With DFT-PBEsol, we obtain for LiCuGa2Se4 [I-42m] a ΔEf of -0.65 eV per atom.

With DFT-HSE06, we obtain for Fr2ScInCl6(110) surface [Fm-3m] (15.4 Å thick film) a mean nearest-neighbour (NN) spacing of 2.766 Å, a vertical distance between the film's topmost and bottommost nuclei of 14.65 Å and a shortest interatomic distance d_min of 2.408 Å.

Calculations on a (111) surface slab of ordered Mg2Si0.25Sn0.75 (around 12 Å in thickness) with HISS+SOC yield an electron affinity of 2.77 eV.

With DFT-HSE06, we obtain for the (010) surface of TiCo2NiSi2 [P21/m] (7.3 Å film) a work function φ of 4.51 eV.

With DFT-PBEsol, we obtain for NaF3(11-20) surface [R-3m] (5.6 Å thick film) an electron affinity of 5.85 eV.

With r2SCAN+SOC, we obtain for WMo2AlN4(11-20) surface [P3m1] (7.4 Å thick film) a work function φ of 3.83 eV.

With SOGGA, we obtain for neutral Li on the Mn site in LiMnO2 (lithium manganese(III) oxide) [Fddd] (32-atom supercell, referenced to the pure elements) (remark: doubtful: it includes the strain energy of another functional's geometry) an E_f of -0.81 eV.

Calculations on Mg3RhCu2 [P4/mmm] with DFT-r2SCAN yield a ΔEf of -0.22 eV per atom.